Within HSE06 at r²SCAN's lattice, titanium on the hafnium site next to carbon on the oxygen site in monoclinic HfO2 (P2_1/c, #14) (charge state +4, 3-fold coordinated O site, C1 symmetry) is found to have an average distance between the defect C atom and 2 neighboring O atoms of 1.304 angstrom.

Carbon on the silicon site next to carbon on the oxygen site in α-quartz SiO2 (defect charge +1, C1 point symmetry) was studied in PBEsol at r²SCAN's lattice, where its ⟨d(C–O)⟩ (2 neighbors, defect C with the smaller minimum C–O distance) equals 1.289 angstrom and its C–O bond length (3rd shortest at the defect) equals 1.335 angstrom.

Within RPBE at r²SCAN's lattice, the oxygen self-interstitial next to carbon on the aluminum site in alpha-Al2O3 (defect charge -3, C1 point symmetry) is found to have an average distance between the defect C atom and 2 neighboring O atoms of 1.266 angstrom and a d_min(O–C) at the defect of 1.252 angstrom.